DFT results

Q: What does PBE0 give for 1T-VSe2 in P-3m1?
A: The spin magnetic moment of V is 1.23 μB.

Q: What does optB86b-vdW give for A15 V3Ga in Pm-3n?
A: The spin magnetic moment of V is 0.00 μB.